First-principles data

SeTeZr (space group P3m1), nanosheet, 1 layer / PW91 (remark: doubtful) / work function: 4.82 eV
Cd2O6SiSn (space group R3) / PBE / volume: 11.9 Å³/atom
SnTe2Zn (space group R3m), nanosheet, 2 layers / LDA (remark: doubtful) / electron affinity: 4.09 eV
HfO2 (space group Pbca), (001) surface, 15.1 Å film / r2SCAN / mean distance to the nearest neighbour: 2.052 Å / distance between the film's outermost nuclei: 14.35 Å / shortest distance between two atoms: 1.947 Å
CrSiTe3 (space group R-3), I_Te center, 1 in 18 / LDA (remark: doubtful: it includes the strain energy of another functional's geometry) / substitution energy: 0.02 eV
BC8, nanosheet, far pair / RPBE (remark: doubtful: it includes the strain energy of another functional's geometry) / interaction energy of the pair (negative for attraction): 0.281 eV
CGeSn2 (space group R3m) / PBE+D3(BJ) / density of states within about 0.4 eV of the Fermi level: 0.197 states/eV per atom
FeB-type HfSi, (100) surface, 17.1 Å film / PBEsol / work function: 2.84 eV
Mg2O6SiSn (space group R3), neutral Mg_Sn center, 40-atom cell / LDA / computed widest gap near the Fermi level: 3.492 eV / computed gap between filled and empty levels: 0.000 eV
PtPdSi2 (space group Pmc21), Zn substituting for Pt, 25% Zn / PBEsol+SOC / density of states within about 0.4 eV of the Fermi level: 0.296 states/eV per atom
V (space group Im-3m), (110) surface, 12.6 Å film / r2SCAN / density of states within about 0.2 eV of the Fermi level: 1.578 states/eV per atom
InAl2Sb3 (space group P3m1), (11-20) surface, 4.5 Å film / LDA / electron affinity: 3.74 eV